ZrSe2 (zirconium(IV) selenide) [P21/m, no. 11]
functional: PET-OMAD-S (machine-learned potential)
cell volume per atom: 22 Å³ per atom

SiW [P4/nmm, no. 129]
functional: HSE12s
calculated band gap: 0.0 eV

hexagonal GeSb4Te7 [P-3m1], +2.4% uniaxial strain along [1-100]
functional: HSE06 hybrid DFT
calculated band gap: 0.4 eV
lab value: GeSb4Te7 (amorphous): optical gap = 0.5 eV (film, optical transmission)

intermetallic CaCd2Ag2 [I4/mmm, no. 139]
functional: MS-B86bl
density of states within about 0.2 eV of the Fermi energy: 0.440 states/eV per atom

BaSrC2O6 [Pm, no. 6]
functional: DFT-LDA
mh* (harmonic average over directions): 2.086 m_e
mixing enthalpy with respect to P21/m BaCO3 and P21/m SrCO3: 10.06 meV atom⁻¹

Ti5Mo [Cmmm]
functional: r2SCAN meta-GGA
cell volume per atom: 17 Å³ per atom

intermetallic Zr4W4Al3Ga [Amm2, no. 38]
functional: HSE06 hybrid DFT
remark: without LO-TO splitting
highest optical phonon frequency at Γ: 371 1/cm

InGa3P3As [P3m1, no. 156]
functional: DFT-LDA
cell volume per atom: 22 Å³ per atom

scandium molybdenum tin nitride (ScMoSnN) [P63mc, no. 186]
functional: DFT (PBEsol)
elastic stiffness constant C33: 264.3 GPa
elastic stiffness constant C44: 90.42 GPa
ν (Hill average): 0.275
vL (polycrystal): 5.851 km/s
polycrystalline shear wave velocity: 3.258 km/s
Debye temperature from elastic constants: 436.5 K

sodium indium phosphide (Na3InP2) [Ibam, no. 72], -3% biaxial strain in the (001) plane, other dimensions held
functional: r2SCAN meta-GGA
energy difference ΔE with respect to the unstrained lattice: 7.800 meV atom⁻¹
⟨σ∥⟩ (tension positive): -1.746 GPa

intermetallic CaPdAuGa [R3m, no. 160]
functional: r2SCAN+SOC
cell volume per atom: 21 Å³ per atom

titanium hafnium antimonide (TiHfSb) [I4/mmm, no. 139]
functional: DFT (PBEsol)
heat of formation: -0.4 eV/atom